Simulation summary

At the r2SCAN meta-GGA level, CsAgF5 (P4/nmm) shows a maximum magnetic moment on an individual atom of 0.11 μB, a magnetic polarization J of 0.00 T and an energy of the lowest non-ferromagnetic order relative to the ferromagnetic state of -5 meV per magnetic atom.